Relaxed structures from a DFT study of interstitial Zn at the Ga core of the 30° Shockley partial in GaSb (F-43m)

They can include metastable forms and reference structures, such as a clean host or a free molecule. Learned potentials proposed many of the starting structures, and made any amorphous part.

The defect in the perfect supercell (Ga288Sb288Zn, charge -2), relaxed in r2SCAN:
577
Lattice="22.5373 -21.2484 0 22.5373 21.2484 0 0 0 17.3492" pbc="T T T"
Ga 25.039 -17.713 -0.001
Ga 20.037 -14.162 -0.001
Ga 15.026 -10.623 -0.001
Ga 17.529 -7.084 -0.001
Ga 12.522 -3.542 -0.001
Ga 7.513 -0.001 -0.001
Ga 21.288 -17.706 2.167
Sb 21.287 -15.051 2.167
Sb 28.795 -15.058 2.165
Ga 16.278 -14.163 2.168
Ga 23.79 -14.167 2.168
Sb 16.278 -11.509 2.166
Sb 23.789 -11.513 2.166
Sb 31.295 -11.52 2.163
Ga 11.27 -10.622 2.166
Ga 18.782 -10.625 2.167
Ga 26.292 -10.628 2.168
Sb 11.271 -7.968 2.165
Sb 18.781 -7.97 2.166
Sb 26.277 -7.972 2.172
Sb 33.795 -7.993 2.188
Ga 13.774 -7.082 2.167
Ga 21.283 -7.085 2.167
Ga 28.773 -7.086 2.176
Ga 36.34 -7.104 2.208
Sb 6.264 -4.427 2.165
Sb 13.775 -4.428 2.166
Sb 21.286 -4.431 2.164
Sb 28.789 -4.43 2.167
Sb 36.327 -4.409 2.185
Ga 8.766 -3.541 2.167
Ga 16.278 -3.543 2.167
Ga 23.788 -3.544 2.166
Ga 31.285 -3.529 2.179
Ga 38.835 -3.529 2.174
Sb 1.254 -0.888 2.165
Sb 8.767 -0.886 2.166
Sb 16.28 -0.889 2.165
Sb 23.792 -0.889 2.164
Sb 31.302 -0.875 2.166
Sb 38.82 -0.875 2.161
Ga 3.756 -0.003 2.167
Ga 11.27 -0.001 2.167
Ga 18.784 -0.004 2.165
Ga 26.295 -0.002 2.164
Ga 33.802 0.026 2.172
Ga 41.324 0.006 2.165
Sb 3.756 2.651 2.166
Sb 11.271 2.653 2.165
Sb 18.785 2.651 2.163
Sb 26.297 2.654 2.162
Sb 33.804 2.675 2.17
Sb 41.322 2.66 2.165
Ga 6.259 3.536 2.167
Ga 13.775 3.537 2.165
Ga 21.288 3.538 2.164
Ga 28.799 3.543 2.164
Ga 36.312 3.547 2.167
Sb 13.777 6.191 2.164
Sb 21.289 6.193 2.162
Sb 28.8 6.198 2.162
Sb 36.312 6.201 2.165
Ga 8.761 7.074 2.165
Ga 16.282 7.073 2.167
Ga 23.792 7.081 2.164
Ga 31.302 7.087 2.165
Sb 16.285 9.727 2.17
Sb 23.794 9.736 2.162
Sb 31.304 9.742 2.164
Ga 11.265 10.598 2.175
Ga 18.786 10.62 2.166
Ga 26.296 10.624 2.164
Sb 18.794 13.276 2.169
Sb 26.299 13.279 2.163
Ga 21.295 14.164 2.166
Ga 28.801 14.167 2.165
Sb 21.29 16.819 2.163
Ga 23.792 17.705 2.165
Sb 22.539 -18.595 4.335
Ga 25.042 -17.709 4.337
Sb 17.53 -15.051 4.335
Sb 25.042 -15.054 4.335
Ga 20.033 -14.167 4.337
Ga 27.545 -14.169 4.336
Sb 12.522 -11.507 4.334
Sb 20.032 -11.512 4.335
Sb 27.545 -11.514 4.335
Ga 15.025 -10.623 4.336
Ga 22.535 -10.627 4.337
Ga 30.048 -10.627 4.335
Sb 15.025 -7.968 4.335
Sb 22.529 -7.972 4.338
Sb 30.04 -7.971 4.335
Ga 10.019 -7.082 4.335
Ga 17.528 -7.084 4.336
Ga 25.028 -7.086 4.34
Sb 10.019 -4.427 4.334
Sb 17.53 -4.429 4.334
Sb 25.037 -4.431 4.335
Sb 32.553 -4.427 4.334
Sb 40.08 -4.433 4.338
Ga 5.011 -3.541 4.335
Ga 12.522 -3.542 4.336
Ga 20.034 -3.545 4.334
Ga 27.54 -3.543 4.337
Sb 5.011 -0.887 4.335
Sb 12.523 -0.887 4.334
Sb 20.037 -0.891 4.332
Sb 27.547 -0.887 4.333
Sb 35.056 -0.875 4.333
Sb 42.573 -0.887 4.332
Ga 0.002 -0.001 4.335
Ga 7.514 -0.001 4.336
Ga 15.027 -0.003 4.335
Ga 22.539 -0.003 4.333
Ga 30.049 0.006 4.336
Ga 37.563 0.003 4.333
Sb 7.514 2.654 4.334
Sb 15.028 2.651 4.333
Sb 22.541 2.652 4.331
Sb 30.05 2.661 4.333
Sb 37.564 2.658 4.333
Ga 10.018 3.539 4.335
Ga 17.533 3.534 4.333
Ga 25.044 3.539 4.332
Ga 40.067 3.542 4.335
Ga 32.551 3.555 4.339
Sb 10.019 6.194 4.333
Sb 17.536 6.188 4.333
Sb 25.045 6.194 4.33
Sb 32.553 6.207 4.336
Ga 12.526 7.073 4.337
Ga 20.037 7.078 4.333
Ga 27.547 7.083 4.332
Ga 35.059 7.087 4.335
Sb 12.531 9.727 4.339
Sb 20.04 9.733 4.332
Sb 27.549 9.738 4.331
Ga 15.039 10.602 4.349
Ga 22.542 10.622 4.333
Ga 30.051 10.627 4.334
Sb 22.547 13.277 4.333
Sb 30.054 13.281 4.332
Ga 17.554 14.16 4.348
Ga 25.049 14.165 4.333
Sb 25.046 16.82 4.332
Ga 20.043 17.705 4.336
Ga 32.542 -7.084 4.352
Ga 35.054 -3.529 4.35
Sb 15.064 13.252 4.38
Ga 21.286 -17.709 6.504
Sb 21.286 -15.054 6.504
Sb 28.801 -15.053 6.503
Ga 16.277 -14.165 6.505
Ga 23.789 -14.168 6.505
Sb 16.277 -11.51 6.503
Sb 23.789 -11.513 6.503
Sb 31.305 -11.511 6.501
Ga 11.269 -10.622 6.504
Ga 18.78 -10.625 6.505
Ga 26.291 -10.627 6.504
Sb 11.27 -7.967 6.503
Sb 18.777 -7.971 6.504
Sb 26.288 -7.972 6.503
Sb 33.812 -7.972 6.506
Ga 13.773 -7.083 6.504
Ga 21.278 -7.085 6.506
Ga 28.791 -7.084 6.505
Ga 36.318 -7.088 6.513
Sb 6.265 -4.426 6.502
Sb 13.774 -4.428 6.503
Sb 21.285 -4.431 6.503
Sb 28.797 -4.429 6.501
Sb 36.315 -4.432 6.504
Ga 8.767 -3.541 6.504
Ga 16.277 -3.544 6.504
Ga 23.787 -3.543 6.504
Ga 31.301 -3.541 6.503
Ga 38.818 -3.544 6.502
Sb 1.256 -0.887 6.503
Sb 8.767 -0.886 6.503
Sb 16.28 -0.89 6.502
Sb 23.791 -0.888 6.501
Sb 31.303 -0.885 6.5
Sb 38.816 -0.888 6.499
Ga 3.758 0 6.505
Ga 11.27 -0.001 6.504
Ga 18.784 -0.007 6.502
Ga 26.294 -0.001 6.502
Ga 33.804 0.007 6.504
Ga 41.319 -0.002 6.502
Sb 18.787 2.647 6.499
Sb 3.759 2.654 6.504
Sb 11.272 2.653 6.503
Sb 26.295 2.654 6.5
Sb 33.806 2.662 6.502
Sb 41.32 2.654 6.502
Ga 6.262 3.541 6.505
Ga 13.776 3.535 6.504
Ga 21.288 3.537 6.501
Ga 28.797 3.544 6.503
Ga 36.31 3.544 6.503
Sb 13.78 6.188 6.504
Sb 21.291 6.192 6.499
Sb 28.799 6.199 6.501
Sb 36.311 6.199 6.502
Ga 8.767 7.082 6.503
Ga 16.286 7.067 6.507
Ga 23.793 7.08 6.501
Ga 31.3 7.09 6.504
Sb 16.29 9.72 6.51
Sb 23.796 9.735 6.499
Sb 31.303 9.744 6.503
Ga 11.272 10.62 6.503
Ga 18.789 10.619 6.504
Ga 26.297 10.624 6.501
Sb 18.802 13.275 6.509
Sb 26.303 13.279 6.499
Ga 21.302 14.163 6.506
Ga 28.803 14.168 6.502
Sb 21.295 16.819 6.503
Ga 23.796 17.706 6.504
Sb 22.539 -18.594 8.671
Ga 25.043 -17.708 8.674
Sb 17.53 -15.053 8.671
Sb 25.043 -15.053 8.672
Ga 20.033 -14.167 8.673
Ga 27.547 -14.167 8.673
Sb 12.521 -11.509 8.671
Sb 20.033 -11.512 8.672
Sb 27.547 -11.512 8.671
Ga 15.024 -10.624 8.673
Ga 22.536 -10.627 8.673
Ga 30.051 -10.625 8.671
Sb 15.023 -7.969 8.672
Sb 22.534 -7.972 8.671
Sb 30.05 -7.969 8.669
Ga 10.019 -7.081 8.673
Ga 17.525 -7.084 8.673
Ga 25.036 -7.085 8.672
Ga 32.555 -7.083 8.671
Sb 10.019 -4.427 8.672
Sb 17.529 -4.43 8.671
Sb 25.042 -4.43 8.67
Sb 32.555 -4.428 8.67
Sb 40.072 -4.429 8.669
Ga 5.014 -3.541 8.673
Ga 12.522 -3.542 8.673
Ga 20.032 -3.545 8.671
Ga 27.545 -3.542 8.671
Ga 35.059 -3.543 8.67
Sb 5.012 -0.886 8.672
Sb 12.523 -0.888 8.672
Sb 20.036 -0.89 8.67
Sb 27.547 -0.887 8.669
Sb 35.059 -0.886 8.668
Sb 42.573 -0.888 8.67
Ga 0.002 -0.001 8.672
Ga 7.515 0 8.674
Ga 15.027 -0.005 8.672
Ga 22.538 -0.002 8.671
Ga 30.049 0.001 8.67
Ga 37.562 -0.001 8.67
Sb 15.03 2.648 8.67
Sb 7.516 2.655 8.672
Sb 22.54 2.652 8.669
Sb 30.051 2.657 8.668
Sb 37.563 2.655 8.67
Ga 10.019 3.54 8.672
Ga 17.536 3.527 8.67
Ga 25.043 3.54 8.67
Ga 32.552 3.547 8.67
Ga 40.067 3.54 8.672
Sb 10.02 6.195 8.67
Sb 17.541 6.179 8.669
Sb 25.045 6.195 8.668
Sb 32.554 6.202 8.669
Ga 12.525 7.078 8.671
Ga 20.04 7.076 8.67
Ga 27.546 7.085 8.67
Ga 35.058 7.085 8.672
Sb 12.525 9.733 8.67
Sb 20.043 9.732 8.669
Sb 27.549 9.739 8.669
Ga 15.029 10.617 8.671
Ga 22.545 10.621 8.67
Ga 30.05 10.629 8.671
Sb 15.034 13.273 8.669
Sb 22.558 13.276 8.668
Sb 30.053 13.283 8.671
Ga 17.537 14.164 8.671
Ga 25.056 14.165 8.67
Sb 25.05 16.82 8.67
Ga 20.038 17.706 8.67
Ga 21.286 -17.709 10.841
Sb 21.286 -15.053 10.84
Sb 28.8 -15.053 10.84
Ga 16.277 -14.166 10.841
Ga 23.789 -14.168 10.842
Sb 16.277 -11.511 10.84
Sb 23.79 -11.513 10.84
Sb 31.305 -11.511 10.839
Ga 11.269 -10.622 10.841
Ga 18.78 -10.626 10.842
Ga 26.292 -10.626 10.84
Sb 11.27 -7.967 10.84
Sb 18.778 -7.971 10.839
Sb 26.289 -7.971 10.838
Sb 33.813 -7.972 10.833
Ga 13.772 -7.082 10.843
Ga 21.279 -7.086 10.839
Ga 28.792 -7.084 10.837
Ga 36.318 -7.088 10.826
Sb 6.265 -4.426 10.841
Sb 13.774 -4.428 10.841
Sb 21.284 -4.431 10.838
Sb 28.798 -4.428 10.838
Sb 36.315 -4.432 10.833
Ga 8.767 -3.541 10.842
Ga 16.277 -3.544 10.842
Ga 23.786 -3.543 10.838
Ga 31.301 -3.541 10.839
Ga 38.818 -3.543 10.838
Sb 1.256 -0.887 10.839
Sb 8.767 -0.887 10.841
Sb 16.28 -0.89 10.84
Sb 23.791 -0.889 10.838
Sb 31.302 -0.885 10.836
Sb 38.816 -0.887 10.837
Ga 3.758 0 10.842
Ga 11.271 -0.002 10.842
Ga 18.784 -0.006 10.841
Ga 26.294 -0.001 10.839
Ga 33.804 0.006 10.835
Ga 41.32 -0.001 10.84
Sb 18.787 2.647 10.839
Sb 3.759 2.655 10.841
Sb 11.272 2.653 10.839
Sb 26.295 2.654 10.837
Sb 33.806 2.661 10.836
Sb 41.32 2.654 10.839
Ga 6.262 3.541 10.842
Ga 13.776 3.535 10.839
Ga 21.288 3.537 10.84
Ga 28.797 3.545 10.837
Ga 36.31 3.543 10.839
Sb 13.779 6.189 10.836
Sb 21.291 6.192 10.838
Sb 28.799 6.2 10.836
Sb 36.311 6.198 10.839
Ga 8.767 7.082 10.84
Ga 16.285 7.067 10.833
Ga 23.794 7.08 10.839
Ga 31.3 7.09 10.837
Sb 16.29 9.72 10.829
Sb 23.796 9.735 10.838
Sb 31.303 9.743 10.838
Ga 11.272 10.621 10.839
Ga 18.789 10.619 10.838
Ga 26.297 10.624 10.839
Sb 18.803 13.274 10.828
Sb 26.303 13.279 10.839
Ga 21.302 14.163 10.832
Ga 28.803 14.167 10.842
Sb 21.295 16.819 10.835
Ga 23.796 17.707 10.839
Sb 22.54 -18.594 13.008
Ga 25.042 -17.709 13.01
Sb 17.53 -15.051 13.008
Sb 25.043 -15.054 13.009
Ga 20.033 -14.167 13.01
Ga 27.546 -14.168 13.009
Sb 12.522 -11.508 13.008
Sb 20.033 -11.512 13.009
Sb 27.546 -11.513 13.007
Ga 15.026 -10.623 13.01
Ga 22.536 -10.627 13.009
Ga 30.048 -10.627 13.008
Sb 15.025 -7.968 13.009
Sb 22.53 -7.972 13.005
Sb 30.041 -7.971 13.005
Ga 10.019 -7.082 13.011
Ga 17.529 -7.084 13.011
Ga 25.03 -7.086 13.004
Ga 32.542 -7.083 12.99
Sb 10.02 -4.427 13.01
Sb 17.531 -4.429 13.009
Sb 25.036 -4.431 13.005
Sb 32.553 -4.426 13.006
Sb 40.079 -4.432 13
Ga 5.011 -3.541 13.01
Ga 12.522 -3.542 13.011
Ga 20.034 -3.545 13.009
Ga 27.538 -3.543 13.004
Ga 35.054 -3.529 12.989
Sb 5.011 -0.887 13.009
Sb 12.523 -0.887 13.009
Sb 20.037 -0.89 13.008
Sb 27.547 -0.887 13.005
Sb 35.056 -0.875 13.004
Sb 42.574 -0.887 13.007
Ga 0.002 -0.001 13.009
Ga 7.514 -0.001 13.01
Ga 15.027 -0.003 13.01
Ga 22.539 -0.003 13.008
Ga 30.048 0.007 13.003
Ga 37.563 0.003 13.006
Sb 7.515 2.654 13.009
Sb 15.028 2.651 13.008
Sb 22.541 2.652 13.007
Sb 30.05 2.662 13.003
Sb 37.564 2.658 13.006
Ga 10.018 3.539 13.009
Ga 17.533 3.534 13.008
Ga 25.044 3.539 13.008
Ga 40.067 3.542 13.009
Ga 32.551 3.554 13.002
Sb 10.02 6.193 13.007
Sb 17.536 6.188 13.004
Sb 25.046 6.194 13.006
Sb 32.553 6.207 13.004
Ga 12.526 7.073 13.006
Ga 20.037 7.078 13.007
Ga 27.548 7.083 13.008
Ga 35.059 7.086 13.008
Sb 12.53 9.728 13.002
Sb 20.04 9.734 13.006
Sb 27.549 9.738 13.007
Ga 15.039 10.601 12.993
Ga 22.542 10.622 13.007
Ga 30.051 10.626 13.009
Sb 15.068 13.25 12.953
Sb 22.548 13.277 13.004
Sb 30.054 13.281 13.009
Ga 17.556 14.161 12.992
Ga 25.048 14.165 13.007
Sb 25.046 16.82 13.007
Ga 20.043 17.705 13.005
Ga 36.343 -7.106 15.127
Sb 36.328 -4.41 15.15
Ga 21.287 -17.707 15.178
Sb 21.287 -15.052 15.177
Sb 28.796 -15.057 15.177
Ga 16.279 -14.163 15.178
Ga 23.789 -14.168 15.179
Sb 16.279 -11.509 15.177
Sb 23.789 -11.513 15.176
Sb 31.296 -11.519 15.177
Ga 11.27 -10.622 15.178
Ga 18.782 -10.624 15.179
Ga 26.291 -10.628 15.176
Sb 11.271 -7.968 15.178
Sb 18.781 -7.97 15.178
Sb 26.278 -7.973 15.171
Sb 33.796 -7.991 15.151
Ga 13.774 -7.083 15.18
Ga 21.284 -7.085 15.178
Ga 28.774 -7.087 15.168
Sb 6.263 -4.427 15.177
Sb 13.775 -4.428 15.178
Sb 21.286 -4.43 15.177
Sb 28.787 -4.431 15.171
Ga 8.766 -3.541 15.179
Ga 16.278 -3.543 15.179
Ga 23.788 -3.543 15.177
Ga 31.282 -3.527 15.164
Ga 38.837 -3.531 15.17
Sb 1.254 -0.888 15.177
Sb 8.767 -0.887 15.178
Sb 16.28 -0.889 15.177
Sb 23.792 -0.888 15.176
Sb 31.303 -0.873 15.169
Sb 38.819 -0.876 15.175
Ga 3.757 -0.002 15.179
Ga 11.27 -0.001 15.179
Ga 18.783 -0.004 15.178
Ga 26.295 -0.001 15.176
Ga 33.802 0.026 15.168
Ga 41.323 0.004 15.177
Sb 3.757 2.652 15.178
Sb 11.271 2.653 15.177
Sb 18.785 2.651 15.176
Sb 26.297 2.654 15.175
Sb 33.804 2.674 15.169
Sb 41.322 2.659 15.176
Ga 6.26 3.537 15.179
Ga 13.775 3.537 15.178
Ga 21.288 3.538 15.177
Ga 28.799 3.543 15.175
Ga 36.312 3.547 15.176
Sb 13.777 6.192 15.176
Sb 21.289 6.193 15.175
Sb 28.8 6.198 15.175
Sb 36.312 6.201 15.175
Ga 8.763 7.075 15.178
Ga 16.282 7.073 15.173
Ga 23.792 7.08 15.176
Ga 31.302 7.087 15.177
Sb 16.284 9.727 15.169
Sb 23.794 9.736 15.175
Sb 31.304 9.741 15.176
Ga 11.268 10.599 15.171
Ga 18.786 10.62 15.176
Ga 26.296 10.624 15.176
Sb 18.794 13.276 15.168
Sb 26.299 13.279 15.175
Ga 21.295 14.164 15.173
Ga 28.8 14.167 15.178
Sb 21.29 16.819 15.175
Ga 23.793 17.706 15.178
Sb 22.537 -18.597 17.346
Sb 25.037 -15.06 17.347
Sb 17.534 -15.044 17.346
Ga 27.538 -14.177 17.347
Sb 12.523 -11.508 17.346
Sb 20.036 -11.508 17.347
Sb 27.535 -11.524 17.346
Ga 22.539 -10.625 17.347
Ga 30.033 -10.644 17.346
Sb 15.026 -7.969 17.347
Sb 22.536 -7.97 17.346
Sb 29.983 -7.994 17.345
Ga 10.018 -7.082 17.347
Ga 25.038 -7.083 17.347
Ga 32.495 -7.105 17.346
Zn 35.049 -6.201 17.343
Sb 10.019 -4.427 17.346
Sb 17.53 -4.429 17.346
Sb 25.04 -4.429 17.345
Sb 32.525 -4.406 17.343
Sb 40.071 -4.427 17.345
Ga 5.01 -3.542 17.347
Ga 20.033 -3.544 17.347
Ga 27.543 -3.543 17.345
Ga 35.059 -3.486 17.342
Sb 5.01 -0.887 17.346
Sb 12.523 -0.887 17.346
Sb 20.036 -0.89 17.345
Sb 27.549 -0.887 17.343
Sb 42.572 -0.888 17.345
Sb 35.059 -0.817 17.344
Ga 0 -0.003 17.347
Ga 15.027 -0.003 17.347
Ga 22.539 -0.003 17.346
Ga 30.05 0.003 17.344
Ga 37.573 0.024 17.345
Sb 7.514 2.653 17.346
Sb 15.028 2.652 17.345
Sb 22.541 2.652 17.344
Sb 30.051 2.658 17.343
Sb 37.571 2.672 17.345
Ga 10.018 3.539 17.347
Ga 17.532 3.537 17.345
Ga 25.044 3.539 17.345
Ga 32.553 3.548 17.345
Ga 40.074 3.552 17.346
Sb 10.018 6.193 17.345
Sb 17.534 6.191 17.343
Sb 25.045 6.195 17.343
Sb 32.555 6.202 17.344
Ga 12.523 7.077 17.346
Ga 20.036 7.08 17.345
Ga 27.547 7.083 17.345
Ga 35.059 7.085 17.346
Sb 12.523 9.731 17.347
Sb 20.038 9.735 17.344
Sb 27.549 9.738 17.343
Ga 15.035 10.598 17.346
Ga 22.541 10.622 17.344
Ga 30.051 10.627 17.346
Sb 15.057 13.257 17.342
Sb 22.544 13.277 17.343
Sb 30.053 13.281 17.345
Ga 17.556 14.164 17.345
Ga 25.046 14.164 17.345
Sb 25.046 16.819 17.345
Ga 20.036 17.705 17.345
